{"formula": "a-InGaZnO (In:Ga:Zn = 1:2:1)", "case": "O atom (neighbours Ga at 1.82 Å (which has 3 O), Zn at 1.88 Å (4 O), Zn at 2.06 Å (4 O); 3.15 Å from the defect) at an O vacancy (charge +1; the missing O was bonded to 1 In, 2 Ga and 1 Zn; nearest metals Ga at 1.9 Å, Zn at 2.0 Å, In at 2.3 Å, Ga at 2.5 Å and Ga at 3.1 Å)", "xc": "DFT (r2SCAN)", "remark": "not checked against measurements; a learned potential made the glass; this form is never the stable one in HSE06", "¹⁷O isotropic hyperfine coupling constant [MHz]": -26.7, "smallest-magnitude ¹⁷O A-tensor principal component [MHz]": -14.2, "intermediate-magnitude principal value of the ¹⁷O hyperfine tensor [MHz]": -14.5, "principal value of A(¹⁷O) with the largest magnitude [MHz]": -51.5}
{"formula": "amorphous SiO2 surface with an OH density of 4.1 nm⁻²", "case": "reaction O-[C3H9Si]* + Ru(acac)3 → O-Ru(acac)2* + [C3H9Si]acac (Ru(acac)3 = tris(acetylacetonato)ruthenium) at a full inhibitor layer of (dimethylamino)trimethylsilane (bound by SiMe3(NMe2) + H* → SiC3H9* + C2H7N; 2.8 per nm²), in-plane cell area 1.45 nm², pressure of the gas 10 Pa", "xc": "transition-state theory on rev-vdW-DF2//r²SCAN+rVV10", "remark": "not checked against measurements; crowded by its periodic images; from a constrained structure, not a true saddle; one patch of a glass that a learned potential made; the final products' energy is unknown; the slab has a lower form; with estimated vibrations", "log10 of the site-normalized net reaction rate in s⁻¹ at 150 °C, with competing channels neglected": -48.7, "log10 of the site-normalized net reaction rate in s⁻¹ at 250 °C, with competing channels neglected": -40.4, "log10 of the site-normalized net reaction rate in s⁻¹ at 350 °C, with competing channels neglected": -34.7}
{"formula": "a 4-atom Ag cluster on bare GaAs(110)", "case": "lowest form found, unreacted with the surface", "xc": "HSE06+D3(BJ)//r²SCAN+rVV10", "remark": "the same calculation in r2SCAN+rVV10 missed its lab check; the flat form isn't level", "energy gain per atom on clustering of isolated adatoms (positive if clustering is favourable) [eV]": 0.55, "energy released per atom on forming the adsorbed cluster from free gas-phase atoms (positive if exothermic) [eV]": 2.30, "fragmentation energy, N → 2 + 2 atoms, both fragments adsorbed [eV]": 0.16}
{"formula": "substrate-free Hf0.5Zr0.5O2 film 6 cation layers thick, cut parallel to the (110) plane of the tetragonal P42/nmc crystal", "case": "indexing cell: 3.6 × 3.6 × 5.2 Å, cation order: alternating Hf/Zr planes, NH3 coverage: 1 per 26 Å² cell on each face", "xc": "HSE06 on r²SCAN+rVV10 geometries", "remark": "this method missed its lab check; it may have no barrier to the lower form; sensitive to the arrangement of H; only metastable; the k-mesh can miss a band edge", "ionization energy (IE) from the bulk VBM to the mean vacuum level of the two faces [eV]": 7.41}
{"formula": "monoclinic HfO2", "sg": "P21/c", "case": "Ti on Hf's site next to a vacancy of O, charge -2, spin 1, on the O site with 4 Hf at a mean 2.20 Å, about C1 symmetry, nucleus: Hf with 6 O at 2.03 to 2.26 Å, 3.41 Å from the atom with the most spin", "xc": "DD-PBE0 on HSE06 geometries", "Voronoi spin population of the atom [electrons]": 0.020}
{"formula": "OH-terminated amorphous InGaZnO4 (6.9 OH nm⁻²)", "case": "O atom (in F4HOW; bonded to H and W, and to Ga of the surface) of the adsorbed product of the step O-WF5* + H2O → O-WF4(OH)* + HF (earlier: WF6 binds at O-H and loses F as HF), surface coverage 0.86 nm⁻²", "xc": "r²SCAN on r²SCAN+rVV10 geometries", "remark": "one small patch, and a learned potential made the glass; the surface is metastable, as it has a lower form; the product may have lower forms", "Q_Bader of O (ground state) [e]": -1.23, "QTAIM charge of O in the presence of the core hole, including the hole's charge [e]": -0.81, "adsorbate Bader electron gain in the core-hole state (overstates charge transfer)": 0.26}
{"formula": "CoSi2", "sg": "Fm-3m", "case": "free-standing 1.13 nm thick (110) film, 6 atomic layers thick, top surface covered by an ordered oxygen overlayer at 5 atoms nm⁻², T = 300 K, current ∥ [1-10]", "xc": "PBEsol on rescaled r²SCAN geometries", "remark": "not checked against measurements", "ballistic conductance per unit width at E − E_F = -0.2 eV [G₀/nm]": 10.4, "ballistic conductance per unit width at E − E_F = -0.1 eV [G₀/nm]": 9.90, "ballistic conductance per unit width at E − E_F = +0.1 eV [G₀/nm]": 8.22, "ballistic conductance per unit width at E − E_F = +0.2 eV [G₀/nm]": 8.41}
{"formula": "amorphous In-Ga-Zn oxide (In:Ga:Zn = 2:1:1)", "case": "Zn atom (bonded to 5 O at 1.93 to 2.28 Å), defect-free, quenched sample 3", "xc": "DFT (r2SCAN)", "remark": "such values missed their lab check; a learned potential made the glass", "⁶⁷Zn quadrupole coupling constant (C_Q) [MHz]": -19.9, "electric field gradient asymmetry parameter": 0.64}
{"formula": "SiGe:Bi (F-43m, N_Bi = 2.2×10²⁰ cm⁻³, 0.926% of Si sites)", "case": "chemically ordered alloy, periodic neutral impurities, r2SCAN lattice of the undoped host, spin-orbit coupling neglected", "xc": "DFT (r2SCAN)", "remark": "not checked against measurements", "host-core-aligned shift of the valence band maximum (VBM) with doping [eV]": -0.010, "band-unfolding weight of the VBM state [%]": 99, "Bi contribution to the valence band maximum [%]": 0.7, "doping-induced conduction band edge shift (aligned at the host cores) [eV]": -0.027, "spectral weight retained by the conduction band edge [%]": 97, "atom-projected weight of Bi at the conduction band edge E_C [%]": 2.1}
{"formula": "CH* on Mo(111)", "case": "supercell area of 1.2 nm²", "xc": "RPBE//rev-vdW-DF2", "adlayer formation energy per adsorbate at 0.8/nm², with gaseous CH4 and H2 as reference states [eV]": 1.02, "adlayer formation energy per adsorbate at 3.3/nm², with gaseous CH4 and H2 as reference states [eV]": 0.82, "adlayer formation energy per adsorbate at 5.8/nm², with gaseous CH4 and H2 as reference states [eV]": 0.80}
{"formula": "4H-SiC", "case": "Si-site W, 2a site, 4-fold coordinated by C, average neighbour distance 1.88 Å, at the chemical potentials giving the lowest formation energy, μ_W = -0.34 eV and μ_Si = -0.59 eV referenced to the elements", "xc": "r²SCAN with HSE06 band edges", "remark": "not checked against measurements", "formation energy at the VBM for charge state +2 [eV]": 1.23, "formation energy at the VBM for charge state +1 [eV]": 2.43, "formation energy at the VBM for charge state 0 [eV]": 4.22, "formation energy at the VBM for charge state -1 [eV]": 7.48, "formation energy at the VBM for charge state -2 [eV]": 11.29, "formation energy (E_F = E_g/2) [eV]": 4.00}
{"formula": "the gas-phase dissociation MoCpH(CO)2 → MoCp(CO)2 + H", "xc": "PBE0-D3(BJ)//ωB97X-D3(BJ)", "remark": "not checked against measurements; a ground state's spin is unsure", "D_0 [eV]": 2.62}